Computed values

YZn3(101) slab (Pnma), outermost layer Zn, subsurface Y; r²SCAN; direction-averaged surface stress (tensile positive): 0.6 N/m
AgBi2Y(100) slab (P4/nmm), outermost layer AgBi2Y, subsurface AgBi2Y; r2SCAN+rVV10; surface energy per unit area: 1.0 J m-2
anti-ThCr2Si2-type BiGd2O2(001) slab, outermost layer a half layer of Bi, subsurface Gd; r²SCAN; outward displacement of the outermost Bi atoms relative to the slab centre: -0.07 Å
AgGdGe(10-10) slab (P-62m), outermost layer a half layer of AgGdGe, subsurface Ag; r²SCAN; local magnetic moment of the topmost Gd atoms: 7.05 μ_B